Simulation summary

BaVBiO6 [P312, trigonal] was studied in r2SCAN0+SOC, where its mean atomic volume equals 15 Å^3/atom.

SrPb2Bi [P4/mmm, tetragonal] ((110)-plane biaxial strain: +0.8%) was studied in vdW-DF-C09, where its mean atomic volume equals 31 Å^3/atom.

SrZnSb [C2/m, monoclinic] was studied in LDA, where its mean atomic volume equals 27 Å^3/atom.

AcZn2PN4 [I-42m, tetragonal] ((100)-plane biaxial strain: +2.25%) was studied in PET-MAD-S 1.6+D3(BJ) (machine-learned potential), where its mean atomic volume equals 13 Å^3/atom.

LiBa4CuC2O10 [I-42m] was studied in HSE06, where its mean atomic volume equals 14 Å^3/atom.

Co3MoN4 [Pmn2_1, orthorhombic] was studied in PET-OMat-S (machine-learned potential), where its mean atomic volume equals 10 Å^3/atom.

Within LDA, Pb3Sb2S4Te2 [R-3m] is found to have a mean atomic volume of 26 Å^3/atom.

Cu2SiSe2Te [Imm2] was studied in PET-MAD-S 1.6 (machine-learned potential), where its mean atomic volume equals 22 Å^3/atom.

V3Ir5 [Amm2, orthorhombic] was studied in r2SCAN, where its mean atomic volume equals 14 Å^3/atom.

Ti3ZrC4 [P-6m2] was studied in rVV10, where its mean atomic volume equals 11 Å^3/atom.

Within HSE03, Zn3CdO2S2 [C2] (+2% biaxial strain in the (001) plane) is found to have a mean atomic volume of 17 Å^3/atom.

Within MACE-MPA-0 (machine-learned potential), Pt8NiAu [P4/m, tetragonal] is found to have a mean atomic volume of 15 Å^3/atom.

PdCoO2 delafossite ((10-10)-plane biaxial strain: +1.6%) was studied in r2SCAN+SOC, where its mean atomic volume equals 10 Å^3/atom.

Y3CuNi2 [P4/mmm, tetragonal] was studied in MACE-MPA-0 (machine-learned potential), where its mean atomic volume equals 20 Å^3/atom.

NaAlTe2 [P-3m1] was studied in BEEF-vdW, where its mean atomic volume equals 28 Å^3/atom.

Within PBEsol, TaIr5 [Cmmm] (+1.5% biaxial strain in the (001) plane) is found to have a mean atomic volume of 15 Å^3/atom.